Crystal  System  Theory  Remark  Result
a-GaZnO (Ga:Zn = 5:1)  hydroxyl's O at interstitial H (charge +1)  LAK ΔSCF on r2SCAN geometries  a learned potential made the glass; some sites include a lasting rearrangement of the glass  1σ width of the O 1s core-level shift (CLS) distribution for 33 sites 0.43 eV
amorphous In-Zn oxide (In:Zn = 2:1)  hydroxyl's O at an O vacancy holding two H (charge +2)  LAK ΔSCF on r2SCAN geometries  a learned potential made the glass; some sites include a lasting rearrangement of the glass  1σ width of the O 1s core-level shift (CLS) distribution for 8 sites 0.34 eV
amorphous oxide with a metal composition of In:Ga:Zn = 10:1:1  O atom (of those within 4 Å) whose 1s level changes most at interstitial H (charge -1)  LAK ΔSCF on r2SCAN geometries  not checked against measurements; a learned potential made the glass; some sites aren't minima in HSE06; some sites include a lasting rearrangement of the glass; most sites probably have a lower form  1σ width of the O 1s core-level shift (CLS) distribution for 28 sites 0.43 eV
a-InZnO (In:Zn = 1:5)  O atom (of those within 4 Å) whose 1s level changes most at an O vacancy (charge +2)  LAK ΔSCF on r2SCAN geometries  not checked against measurements; a learned potential made the glass; some sites aren't minima in HSE06; some sites include a lasting rearrangement of the glass  1σ width of the O 1s core-level shift (CLS) distribution for 25 sites 0.41 eV